compound, case, theory, remark, lower limit of the base-10 logarithm of the rate of uptake on oxidised W relative to that on SiO2 at 250 °C, lower limit of the base-10 logarithm of the rate of uptake on oxidised W relative to that on SiO2 at 350 °C, "upper limit of lg(R_W,ox/R_SiO2) at T = 250 °C", "upper limit of lg(R_W,ox/R_SiO2) at T = 350 °C"
"model W native-oxide surface (amorphous WO3, 4.1 OH sites/nm²) with respect to amorphous SiO2 (4.1 OH sites/nm²)", "initial uptake of tricarbonyl(trimethylenemethane)ruthenium with no inhibitor, precursor at 10 Pa", transition-state theory on rev-vdW-DF2//r2SCAN+rVV10 (no better than guessing on published processes), "this method missed its lab check on sticking probabilities; first steps on ideal surfaces, not a film's selectivity; one patch of a glass that a learned potential made; the limits are for a further step that takes 1 s or no time; the reference surface relaxed to a lower form; the slab has a lower form; this approach missed its lab check on selectivity", -2.9, -4.4, 2.3, 4.1